Computed values

r2SCAN+rVV10 gives antipolar Pbca HfO2 co-doped with 3.12% V on the cation sublattice and 1.56% N on the anion sublattice (stress-free, one quasi-random Hf31VO63N cell) a Q_Bader(V), mean of 2.17 e, a Q_Bader(Hf), mean of 2.73 e, a Q_Bader(O), mean of -1.36 e and a Q_Bader(N), mean of -1.16 e.
r2SCAN+rVV10 predicts that polar o-HfO2 co-doped with cation-site V (6.25%) and anion-site N (3.12%) (stress-free, one quasi-random Hf30V2O62N2 cell) has a Q_Bader(V), mean of 2.19 e, a Q_Bader(Hf), mean of 2.73 e, a Q_Bader(O), mean of -1.35 e and a Q_Bader(N), mean of -1.18 e.